DFT results

Within r2SCAN+rVV10 on rescaled rev-vdW-DF2 geometries, Ga substituting for one W atom at a depth of 3.1 Å in W(100) (remark: the same calculation in rev-vdW-DF2 missed its lab check on pure metals) is found to have an E_form(Ga_W) with respect to GaH3(g) − 3/2 H2(g) and solid W of -0.90 eV and an energy of segregation from the corresponding site 4.6 Å deep to this site (negative if favorable) of -0.41 eV.

Iridium incorporated on the hafnium sublattice (Ir_{Hf}) in monoclinic HfO2 (μ_tot(q = -4) = 1 μB, μ_tot(q = -5) = 0 μB, q = -5 in a metastable atomic configuration) was studied in r²SCAN (remark: one charge is never the lowest (negative U); an unsure charge correction), where its configuration coordinate displacement ΔQ for the -4/-5 transition equals 4.51 amu^½ Å and its maximum displacement of any atom between the q = -4 and q = -5 geometries equals 0.26 angstrom.

perovskite SrTiO3 with 1 Ti replaced by Hf in a supercell of 8 formula units (fully optimized at 0 GPa) was studied in r2SCAN+rVV10 (remark: not checked against measurements), where its total energy relative to the perovskite end members (0.875 SrTiO3 + 0.125 SrHfO3) equals 37.5 meV per formula unit.

Within r2SCAN with semicore states, a Zn atom (bonded to 4 O at 1.94 to 2.01 Å) in amorphous In-Ga-Zn oxide (In:Ga:Zn = 2:1:2) (defect-free, quenched sample 3) (remark: such values missed their lab check; a learned potential made the glass; the sign means little, as η is near 1) is found to have a ⁶⁷Zn quadrupole coupling C_Q (eQV_zz/h) of 10.3 MHz.